DFT results

DFT-r2SCAN run on Sc5PtAu4 (101) [P4/mmm], 9.9 Å film finished: electronic DOS in a window of about ±0.2 eV centered on the Fermi energy = 0.651 states/eV per atom
BEEF-vdW run on ordered Sr0.5Ca0.5ZnSi (11-20) [P-3m1], 4.2 Å film finished: electronic DOS in a window of about ±0.2 eV centered on the Fermi energy = 0.264 states/eV per atom
optPBE-vdW run on RuB [I41md] finished: electronic DOS in a window of about ±0.2 eV centered on the Fermi energy = 0.654 states/eV per atom, average band velocity magnitude at EF = 3.084 10⁵ m/s
DFT-r2SCAN run on ordered Hf0.5Ti0.5N (001) [I4_1/amd], 8.7 Å film finished: electronic DOS in a window of about ±0.2 eV centered on the Fermi energy = 0.437 states/eV per atom